DFT results

1. LaCoInGaBi (P-1, triclinic), P-1 configuration: HSE06 N(E) within ~0.4 eV of E$_F$ 0.382 states/eV per atom
2. hexagonal BaTiSe$_3$, uniaxial [0001] strain of -1%: PBEsol atomic volume 25 Å³ per atom
3. CaMg$_3$Ti$_4$N$_8$ (P1, triclinic): PET-MAD-S 1.6 (machine-learned potential) Voigt–Reuss–Hill shear modulus 45.79 GPa, modulus of elasticity (Hill average) 122.0 GPa, ν (Hill average) 0.332, longitudinal wave velocity of the polycrystalline aggregate 7.374 km s⁻¹, aggregate shear-wave velocity V$_S$ 3.701 km s⁻¹, Θ$_D$ (elastic) 526.5 K
4. Rb$_2$AgBiBr$_6$ (Fm-3m, cubic), under uniaxial strain of +2% in the [111] direction, other dimensions fixed: r²SCAN total energy per atom referenced to zero strain 1.332 meV/atom, uniaxial stress (tension positive) 0.640 GPa